Relaxed structures from a DFT study of Sn on Ga's site at the Ga core of the 30° Shockley partial in GaAs (F-43m)

They can include metastable forms and reference structures, such as a clean host or a free molecule. Learned potentials proposed many of the starting structures, and made any amorphous part.

The defect in the dipole's cell (As288Ga287Sn, charge +1), relaxed in r2SCAN:
576
Lattice="21.4436 -19.6645 0.9696 20.3312 19.6645 -0.8532 0 0 16.0337" pbc="T T T"
As 12.495 9.406 -0.361
Ga 28.715 10.238 -0.295
As 17.194 6.133 -0.184
As 24.145 6.124 -0.154
Ga 19.513 6.943 -0.152
Ga 26.446 6.944 -0.214
As 19.487 9.395 -0.164
As 26.422 9.393 -0.211
Ga 14.829 10.213 -0.234
Ga 21.802 10.209 -0.159
As 14.857 12.673 -0.207
Ga 24.113 13.48 -0.151
Ga 17.259 3.683 -0.119
As 21.804 12.663 -0.123
Ga 17.188 13.485 -0.133
As 24.137 15.933 -0.075
Ga 22.021 0.397 0.043
As 17.254 15.941 -0.047
Ga 19.584 16.777 -0.02
As 12.97 -0.456 0.141
Ga 15.215 0.414 0.052
Ga 26.86 -2.865 0.237
Ga 12.989 -2.916 0.287
As 29.295 -6.94 0.402
As 31.645 -3.593 0.394
Ga 10.73 -6.3 0.468
Ga 31.624 -6.076 0.495
As 10.758 -3.893 0.476
As 8.39 -6.998 0.594
Ga 6.099 -2.898 0.72
Ga 34.003 -2.827 0.859
As 6.141 -0.425 0.86
Ga 3.903 0.444 0.967
As 41.228 -0.424 1.099
Ga 38.94 0.411 1.158
As 4.222 2.885 1.204
As 34.18 -0.383 1.28
Ga 6.583 3.687 1.267
As 6.638 6.144 1.369
Ga 34.546 3.757 1.491
As 34.534 6.195 1.526
As 32.255 2.918 1.555
Ga 8.983 6.928 1.557
Ga 29.881 7.027 1.631
Ga 11.329 10.25 1.617
As 11.428 2.809 1.683
As 13.689 6.13 1.721
As 29.887 9.458 1.688
As 9.583 -0.621 1.764
Ga 13.743 3.675 1.797
Ga 27.638 3.692 1.809
As 27.611 6.143 1.789
Ga 16.016 6.946 1.805
As 16 9.401 1.784
As 22.958 9.391 1.842
Ga 18.325 10.213 1.838
Ga 25.265 10.206 1.802
As 25.261 12.656 1.835
As 30.039 -0.426 1.948
As 18.43 2.856 1.91
As 25.359 2.851 1.903
Ga 20.74 3.672 1.918
As 20.676 6.124 1.861
Ga 22.985 6.94 1.85
As 18.34 12.669 1.874
Ga 20.659 13.488 1.893
As 23.214 -0.423 2.047
Ga 25.512 0.396 2.004
As 20.71 15.943 1.977
Ga 23.026 16.775 1.958
As 16.277 -0.415 2.113
Ga 11.767 0.397 2.075
Ga 18.574 0.408 2.069
As 18.736 -16.789 2.207
Ga 21.049 -15.957 2.175
As 21.043 -3.687 2.19
Ga 16.411 -2.866 2.216
Ga 23.354 -2.875 2.191
As 21.11 -13.502 2.25
Ga 16.513 -12.663 2.309
Ga 23.431 -12.684 2.261
As 16.507 -10.215 2.333
As 23.451 -10.229 2.289
Ga 18.818 -9.403 2.289
Ga 25.776 -9.418 2.333
As 18.791 -6.951 2.273
As 25.767 -6.961 2.307
Ga 21.104 -6.139 2.257
As 14.118 -3.701 2.306
As 28.049 -3.687 2.286
Ga 30.373 -2.845 2.322
Ga 14.159 -6.153 2.35
Ga 28.093 -6.144 2.379
Ga 9.557 -3.008 2.408
Ga 32.179 0.601 2.374
As 30.45 -10.26 2.484
Ga 11.88 -9.431 2.461
As 11.863 -6.992 2.494
As 32.795 -6.938 2.535
Ga 7.231 -6.196 2.614
As 7.251 -3.753 2.67
Ga 7.495 0.415 2.747
Ga 35.137 -6.158 2.757
As 35.195 -3.7 2.842
Ga 37.552 -2.895 2.936
As 2.834 -0.425 2.976
Ga 0.551 0.421 3.036
As 37.801 -0.44 3.147
Ga 35.52 0.353 3.245
As 7.797 2.828 3.26
As 35.628 2.847 3.458
Ga 10.171 3.586 3.608
As 10.164 6.071 3.594
Ga 33.433 7.024 3.557
As 12.495 9.404 3.65
Sn 31.084 3.846 3.683
As 31.052 6.415 3.682
Ga 12.493 6.93 3.699
Ga 28.728 10.234 3.719
As 28.709 2.803 3.842
As 14.926 2.854 3.845
As 17.188 6.125 3.826
Ga 26.45 6.958 3.8
As 19.488 9.394 3.844
As 26.427 9.405 3.798
Ga 14.826 10.218 3.777
As 14.848 12.68 3.807
As 21.91 2.852 3.933
Ga 17.251 3.672 3.894
Ga 24.207 3.675 3.908
As 24.151 6.126 3.854
Ga 19.509 6.94 3.858
Ga 21.804 10.212 3.85
As 21.816 12.668 3.884
Ga 17.179 13.486 3.882
Ga 24.128 13.489 3.857
As 24.181 15.947 3.93
Ga 28.904 0.309 3.983
Ga 22.058 0.401 4.042
As 17.236 15.942 3.975
Ga 19.564 16.774 3.995
As 19.765 -0.418 4.064
As 26.608 -0.439 4.057
Ga 15.057 0.41 4.087
As 22.188 -16.783 4.173
Ga 17.593 -15.962 4.23
Ga 24.517 -15.952 4.185
As 17.579 -3.687 4.217
As 24.525 -3.7 4.221
Ga 19.881 -2.869 4.185
As 12.733 -0.435 4.198
As 17.644 -13.504 4.297
As 24.586 -13.498 4.269
Ga 19.957 -12.682 4.263
Ga 26.918 -12.686 4.333
As 19.968 -10.226 4.292
Ga 15.365 -9.397 4.35
Ga 22.285 -9.412 4.29
As 15.333 -6.954 4.34
As 22.265 -6.959 4.271
Ga 24.586 -6.153 4.296
Ga 17.637 -6.137 4.279
Ga 12.941 -2.883 4.299
Ga 26.842 -2.885 4.256
As 13.06 -10.215 4.437
As 26.952 -10.225 4.352
As 29.299 -6.938 4.41
As 31.661 -3.592 4.402
Ga 29.286 -9.411 4.461
Ga 10.671 -6.137 4.487
Ga 31.63 -6.077 4.501
As 10.638 -3.66 4.5
As 8.383 -6.986 4.604
Ga 6.168 -2.9 4.722
As 6.417 -0.437 4.817
Ga 34.045 -2.863 4.853
Ga 4.091 0.417 4.938
Ga 32.261 0.604 4.862
As 41.157 -0.425 5.13
Ga 38.871 0.414 5.204
As 4.251 2.873 5.202
As 34.394 -0.446 5.275
Ga 6.599 3.677 5.261
As 6.648 6.138 5.366
Ga 34.564 3.762 5.489
As 34.541 6.198 5.55
Ga 8.988 6.928 5.559
Ga 11.328 10.252 5.626
As 11.385 2.786 5.714
As 13.677 6.113 5.734
As 29.885 9.466 5.721
As 32.299 2.908 5.751
Ga 13.723 3.65 5.815
As 27.603 6.146 5.8
Ga 16.008 6.935 5.813
Ga 29.872 7.039 5.756
As 15.997 9.394 5.79
Ga 18.323 10.207 5.845
Ga 25.263 10.202 5.816
As 25.255 12.65 5.85
As 25.351 2.85 5.924
As 18.436 2.857 5.916
Ga 20.744 3.672 5.927
Ga 27.63 3.696 5.869
As 20.678 6.123 5.868
Ga 22.986 6.938 5.859
As 22.957 9.388 5.85
As 18.343 12.663 5.879
Ga 20.662 13.486 5.896
As 30.241 -0.367 5.954
Ga 18.593 0.408 6.041
As 20.718 15.942 5.974
Ga 23.033 16.781 5.951
As 16.302 -0.421 6.06
As 23.187 -0.427 6.076
Ga 25.475 0.394 6.053
As 18.722 -16.787 6.222
Ga 21.039 -15.954 6.188
As 21.039 -3.689 6.205
Ga 16.413 -2.871 6.21
Ga 23.349 -2.878 6.206
As 21.105 -13.5 6.261
Ga 16.518 -12.661 6.318
Ga 23.425 -12.677 6.271
As 16.508 -10.213 6.348
As 23.452 -10.222 6.298
Ga 18.818 -9.402 6.302
Ga 25.779 -9.41 6.344
As 18.789 -6.951 6.288
As 25.776 -6.951 6.315
Ga 14.164 -6.157 6.346
Ga 21.102 -6.141 6.27
As 14.12 -3.707 6.285
As 28.073 -3.666 6.291
Ga 30.402 -2.806 6.325
Ga 11.626 0.385 6.272
Ga 11.88 -9.434 6.446
As 11.866 -6.997 6.437
Ga 28.105 -6.129 6.386
As 30.452 -10.261 6.491
As 32.791 -6.936 6.548
Ga 7.224 -6.209 6.635
Ga 9.523 -3.006 6.625
As 7.225 -3.771 6.715
Ga 35.131 -6.154 6.778
As 35.178 -3.694 6.881
As 2.873 -0.417 6.914
Ga 7.351 0.436 6.947
Ga 37.529 -2.882 6.958
Ga 0.584 0.421 6.993
As 37.71 -0.421 7.203
As 9.517 -0.614 7.255
Ga 35.419 0.44 7.339
As 7.759 2.854 7.288
As 35.619 2.9 7.491
Ga 10.149 3.604 7.631
As 10.155 6.082 7.606
Ga 33.378 7.005 7.574
Ga 31.059 3.747 7.724
As 31.073 6.191 7.685
Ga 12.489 6.933 7.708
As 12.494 9.406 7.657
Ga 28.714 10.239 7.74
As 28.803 2.878 7.848
As 17.194 6.133 7.833
Ga 26.444 6.944 7.821
As 26.422 9.393 7.809
Ga 14.829 10.213 7.784
As 14.856 12.674 7.812
Ga 28.993 0.43 7.92
As 21.904 2.849 7.947
As 14.947 2.852 7.851
Ga 17.259 3.682 7.899
Ga 24.202 3.672 7.927
As 24.144 6.123 7.866
Ga 19.513 6.943 7.866
As 19.487 9.395 7.853
Ga 21.802 10.209 7.86
As 21.804 12.662 7.895
Ga 17.187 13.486 7.885
Ga 24.112 13.48 7.867
As 24.137 15.933 7.941
As 26.695 -0.415 8.035
As 17.253 15.942 7.971
Ga 19.583 16.777 7.997
As 19.721 -0.417 8.082
Ga 15.215 0.414 8.07
Ga 22.021 0.397 8.064
As 22.196 -16.784 8.173
Ga 24.525 -15.955 8.182
As 17.562 -3.685 8.228
As 24.54 -3.687 8.227
Ga 19.866 -2.868 8.196
As 12.97 -0.456 8.159
Ga 17.598 -15.955 8.251
As 17.644 -13.499 8.312
As 24.59 -13.5 8.268
Ga 19.957 -12.679 8.275
Ga 26.924 -12.696 8.334
As 19.972 -10.224 8.301
Ga 22.289 -9.409 8.3
As 22.273 -6.954 8.28
Ga 17.622 -6.138 8.29
Ga 24.594 -6.143 8.303
Ga 12.989 -2.916 8.305
Ga 26.859 -2.866 8.256
As 13.031 -10.214 8.448
As 26.953 -10.232 8.358
Ga 15.343 -9.406 8.361
As 15.314 -6.956 8.352
As 29.295 -6.94 8.42
As 31.644 -3.591 8.416
Ga 29.285 -9.414 8.468
Ga 10.73 -6.301 8.488
Ga 31.624 -6.075 8.513
As 10.758 -3.893 8.493
As 8.39 -6.997 8.615
Ga 6.099 -2.899 8.737
Ga 34.001 -2.812 8.878
As 6.141 -0.425 8.876
Ga 3.903 0.444 8.984
As 41.226 -0.424 9.116
Ga 38.938 0.411 9.178
As 4.223 2.885 9.221
As 34.164 -0.367 9.296
Ga 6.584 3.687 9.284
As 6.638 6.144 9.386
Ga 34.496 3.754 9.525
As 34.531 6.194 9.554
Ga 8.983 6.929 9.574
Ga 11.329 10.251 9.634
As 11.428 2.809 9.699
As 32.197 2.995 9.704
As 13.689 6.13 9.738
Ga 29.899 7.005 9.698
As 29.89 9.442 9.712
As 9.583 -0.621 9.781
Ga 13.742 3.675 9.814
As 27.617 6.136 9.809
Ga 16.016 6.946 9.822
As 16 9.401 9.801
Ga 25.265 10.206 9.823
As 18.429 2.856 9.927
As 25.375 2.853 9.928
Ga 20.738 3.671 9.938
Ga 27.667 3.681 9.876
As 20.676 6.123 9.879
Ga 22.985 6.939 9.871
As 22.958 9.391 9.86
Ga 18.325 10.213 9.855
As 18.34 12.669 9.891
As 25.261 12.656 9.852
Ga 20.658 13.488 9.91
As 30.043 -0.412 9.973
Ga 25.515 0.4 10.028
As 20.71 15.943 9.993
Ga 23.025 16.775 9.975
As 16.277 -0.416 10.13
As 23.217 -0.422 10.065
Ga 11.767 0.396 10.092
Ga 18.574 0.408 10.087
As 18.739 -16.79 10.229
Ga 21.05 -15.956 10.194
As 21.043 -3.686 10.207
Ga 16.41 -2.867 10.234
Ga 23.355 -2.873 10.21
As 21.11 -13.502 10.268
Ga 16.505 -12.664 10.329
Ga 23.431 -12.684 10.278
As 23.452 -10.228 10.306
Ga 18.816 -9.403 10.307
Ga 25.777 -9.416 10.35
As 18.791 -6.952 10.291
As 25.768 -6.959 10.324
Ga 21.103 -6.139 10.274
As 14.118 -3.703 10.324
As 28.051 -3.682 10.303
Ga 30.372 -2.828 10.34
As 16.506 -10.216 10.352
Ga 14.158 -6.155 10.369
Ga 28.094 -6.14 10.396
Ga 9.556 -3.008 10.425
Ga 32.17 0.649 10.392
As 30.45 -10.259 10.501
Ga 11.876 -9.435 10.485
As 11.863 -6.995 10.512
As 32.794 -6.936 10.553
Ga 7.23 -6.194 10.634
As 7.25 -3.752 10.687
Ga 35.135 -6.153 10.773
Ga 7.495 0.416 10.763
As 35.191 -3.693 10.859
Ga 37.548 -2.891 10.953
As 2.834 -0.425 10.992
Ga 0.551 0.421 11.053
As 37.791 -0.437 11.164
Ga 35.51 0.365 11.261
As 7.797 2.828 11.276
As 35.621 2.856 11.476
Ga 10.171 3.587 11.625
As 10.164 6.071 11.611
Ga 33.38 6.996 11.576
Ga 31.077 3.853 11.705
As 31.051 6.266 11.696
Ga 12.493 6.93 11.716
As 12.495 9.404 11.666
Ga 28.732 10.23 11.736
As 17.188 6.125 11.842
Ga 26.456 6.953 11.817
As 26.429 9.402 11.814
Ga 14.826 10.219 11.793
As 14.847 12.681 11.822
As 14.925 2.854 11.862
As 28.839 2.86 11.859
Ga 17.25 3.672 11.911
Ga 24.211 3.672 11.925
As 24.155 6.125 11.871
Ga 19.508 6.94 11.875
As 19.488 9.394 11.86
Ga 21.803 10.212 11.867
As 21.815 12.668 11.901
Ga 17.179 13.487 11.898
Ga 24.128 13.489 11.874
As 24.181 15.947 11.947
Ga 28.909 0.377 11.996
As 21.912 2.852 11.95
As 17.235 15.943 11.99
Ga 19.563 16.774 12.011
As 19.766 -0.419 12.081
As 26.625 -0.425 12.074
Ga 15.057 0.41 12.104
Ga 22.059 0.402 12.059
As 22.19 -16.783 12.19
Ga 17.584 -15.961 12.247
Ga 24.518 -15.952 12.201
As 17.578 -3.689 12.234
As 24.531 -3.694 12.238
Ga 19.88 -2.87 12.202
As 12.733 -0.435 12.215
As 17.644 -13.503 12.315
As 24.587 -13.497 12.286
Ga 19.955 -12.681 12.28
Ga 26.919 -12.685 12.349
As 19.968 -10.225 12.308
Ga 22.285 -9.41 12.306
As 22.267 -6.956 12.288
Ga 17.634 -6.14 12.296
Ga 24.588 -6.147 12.312
Ga 12.941 -2.883 12.316
Ga 26.847 -2.87 12.271
As 26.952 -10.224 12.368
Ga 15.353 -9.408 12.367
As 15.33 -6.961 12.357
As 29.299 -6.935 12.426
As 31.66 -3.586 12.417
As 13.051 -10.236 12.454
Ga 29.286 -9.409 12.477
Ga 10.67 -6.138 12.504
Ga 31.629 -6.071 12.518
As 10.638 -3.66 12.517
As 8.383 -6.989 12.621
Ga 6.168 -2.898 12.739
As 6.416 -0.436 12.834
Ga 34.04 -2.849 12.87
Ga 32.254 0.643 12.877
Ga 4.091 0.417 12.955
As 41.155 -0.425 13.146
Ga 38.869 0.414 13.218
As 4.251 2.874 13.219
As 34.378 -0.433 13.29
Ga 6.599 3.677 13.278
As 6.648 6.138 13.382
Ga 34.516 3.759 13.496
As 32.233 2.975 13.641
As 34.539 6.198 13.557
Ga 8.988 6.929 13.575
Ga 11.329 10.253 13.642
As 11.385 2.786 13.731
Ga 29.895 7.014 13.719
As 29.889 9.448 13.73
Ga 13.722 3.65 13.832
Ga 27.658 3.687 13.837
As 13.677 6.113 13.751
As 27.613 6.141 13.814
Ga 16.008 6.936 13.83
As 15.997 9.394 13.807
Ga 25.264 10.202 13.829
As 18.434 2.856 13.932
As 25.368 2.854 13.934
Ga 20.742 3.672 13.941
As 20.678 6.123 13.884
Ga 22.987 6.938 13.872
As 22.957 9.389 13.866
Ga 18.323 10.208 13.861
As 25.255 12.65 13.866
As 18.343 12.664 13.895
Ga 20.661 13.487 13.913
As 30.242 -0.356 13.963
As 20.718 15.943 13.991
Ga 23.033 16.782 13.968
As 16.302 -0.421 14.077
As 23.191 -0.425 14.092
Ga 18.592 0.408 14.057
Ga 25.479 0.4 14.062
As 18.725 -16.787 14.233
Ga 21.04 -15.954 14.203
As 21.04 -3.688 14.222
Ga 16.412 -2.872 14.226
Ga 23.351 -2.875 14.221
As 21.106 -13.499 14.277
Ga 16.511 -12.661 14.333
Ga 23.426 -12.676 14.288
As 23.453 -10.221 14.314
Ga 18.817 -9.402 14.318
As 18.79 -6.951 14.304
As 25.777 -6.949 14.332
Ga 21.102 -6.14 14.286
As 14.12 -3.708 14.301
As 28.075 -3.663 14.306
Ga 30.4 -2.792 14.336
Ga 11.626 0.385 14.288
As 16.507 -10.214 14.363
Ga 25.78 -9.408 14.36
Ga 14.163 -6.159 14.362
Ga 28.105 -6.126 14.402
As 30.452 -10.26 14.507
Ga 11.876 -9.438 14.455
As 11.866 -6.999 14.453
As 32.791 -6.936 14.562
Ga 7.224 -6.207 14.648
Ga 9.523 -3.006 14.641
As 7.225 -3.769 14.732
Ga 35.131 -6.153 14.792
As 35.178 -3.693 14.892
As 2.873 -0.417 14.931
Ga 37.529 -2.882 14.974
Ga 0.584 0.421 15.008
Ga 7.351 0.436 14.964
As 37.711 -0.421 15.219
As 9.517 -0.614 15.272
Ga 35.418 0.439 15.345
As 7.759 2.854 15.305
As 35.619 2.899 15.482
Ga 10.149 3.604 15.648
Ga 31.06 3.747 15.642
As 10.155 6.082 15.622
Ga 33.379 7.005 15.574
As 31.073 6.192 15.687
Ga 12.489 6.933 15.725
As 28.806 2.88 15.849
Ga 28.994 0.432 15.922
As 14.947 2.852 15.868
Ga 24.202 3.673 15.926
As 26.697 -0.414 16.049
As 21.904 2.849 15.959
As 19.722 -0.417 16.098
As 22.196 -16.783 16.188
Ga 24.525 -15.955 16.199
As 17.562 -3.685 16.245
As 24.541 -3.687 16.243
Ga 19.866 -2.868 16.211
Ga 17.598 -15.955 16.258
As 17.645 -13.499 16.323
As 24.59 -13.5 16.285
Ga 19.957 -12.679 16.29
As 19.973 -10.224 16.317
Ga 22.289 -9.408 16.316
As 22.274 -6.954 16.296
Ga 17.622 -6.137 16.306
Ga 24.594 -6.142 16.319
Ga 26.924 -12.696 16.351
As 26.953 -10.232 16.374
Ga 15.343 -9.406 16.375
As 15.314 -6.956 16.368
As 13.031 -10.214 16.461
Ga 29.285 -9.415 16.484
